Calculated properties

crystal & symmetry & theory & mean net atomic charge of Pd from Bader analysis [e] & mean net atomic charge of Ag from Bader analysis [e] & mean net atomic charge of Zn from Bader analysis [e] \\
\hline
PdAg$_2$Zn$_4$ & P2/m, monoclinic & r2SCAN meta-GGA & -0.47 & -0.15 & 0.19 \\